DFT results

According to RPBE, Cu at the Σ11 (332)[1-10] symmetric tilt grain boundary in bcc Mo (one solute atom per 0.93 nm²) (remark: the same calculation in r2SCAN missed its lab check) has a lowest segregation energy, referenced to a substitutional site in bulk Mo (negative values favour segregation) of -0.89 eV. At the GGA-PBEsol level, F at the Mo(110)/TiN(001) coincidence interface (A = 0.84 nm² per solute, coincidence lattice of 12:10 surface meshes, azimuthal rotation 26.2°, TiN strained by -1.9% and -4.1%) (remark: not checked against measurements; an idealized interface, with no sites tried inside the TiN) shows a lowest segregation energy, referenced to a substitutional site in bulk Mo (negative values favour segregation) of -3.15 eV.